Simulation summary

compound	space group	case	method	mean distance from Mo to its 6 nearest neighbours [Å]	mean distance from Ti to its 6 nearest neighbours [Å]
monoclinic TiMoSSe2Te	Pm	2/2 SL	r2SCAN+D3(BJ)	2.561	2.566